Calculated properties

InSb₂Te₄ (R-3m, #166), ultrathin sheet, 1L by HSE03 (remark: doubtful) => density of states within about 0.2 eV of the Fermi level 0.462 states/eV per atom